| compound | symmetry | functional | mean distance between the tin site and the 3 closest atoms [Å] |
|---|---|---|---|
| Ca₂SnN₂ | C2/m | GGA-PBEsol | 2.213 |
| Sn₄PbSiN₂ | P2/m | GGA-PBEsol | 2.412 |
| Ca₂Fe₂Sn₂C | C2/m | GGA-PBEsol | 2.505 |